Simulation summary

Formula, Symmetry, Case, Method, Remark, Result
monoclinic InBiSb₂Ga₂Te₉, Cm, -, rev-vdW-DF2, doubtful: the cell and its end members may not have kept one structure, mixing energy relative to Bi₂Sb₂Ga₂Te₉ and In₂Sb₂Ga₂Te₉ in the C2/m structure 9.564 meV per atom
trigonal Zr₂TiSe₆, P3̄1m, "atomically thin sheet, 1-layer", r²SCAN, doubtful: it includes the strain energy of another functional's geometry, ΔHf -1.4 eV/atom
tetragonal BaAgGa₃, I4mm, -, rev-vdW-DF2, -, DOS near EF (about ±0.4 eV) 0.449 states/eV per atom
orthorhombic La₅Pd₂Al, Fmmm, "Ge_Al defect, site fraction 1/4", GGA-PBEsol, -, ΔE_sub -1.2 eV
Na3Ca2TaO6, Fddd, -, HSEsol, -, computed direct band gap 5.934 eV
monoclinic GaSc₂Al₂N₅, C2/m, -, GGA-PBEsol, -, orientationally averaged effective hole mass (harmonic average) 0.480 m_e
tetragonal TiAgZnIn, P4mm, -, GGA-PBEsol, -, DOS near EF (about ±0.2 eV) 0.550 states/eV per atom; average vF 3.929 10⁵ m/s; Voigt–Reuss–Hill shear modulus 43.84 GPa; Young's modulus (Voigt–Reuss–Hill average) 115.9 GPa; C11 158.3 GPa; C12 77.32 GPa
monoclinic BaCoSeSO₈, Cm, -, WC, -, total magnetic moment per atom 0.2 μB per atom
Ti4Ag3, I4/mmm, "(110) surface, 6.1 Å film", GGA-PBEsol, -, vacuum work function 4.0 eV
rhombohedral NiI₃, R3̄, "atomically thin sheet, N = 2 layers", DFT-LDA, -, total magnetic moment per atom 0.3 μB per atom
VB3, C2/m, "Ga substituting for B (4-fold site), 1 in 18", GGA-PBEsol, -, DOS near EF (about ±0.4 eV) 0.206 states/eV per atom
cubic ScCoNiGa, F4̄3m, "Hf_Sc defect, site fraction 1/8", r²SCAN, -, a-axis length 6.001 Å; mean distance between the dopant and its 8 nearest neighbours 2.591 Å; relative change in volume per atom 0.310 %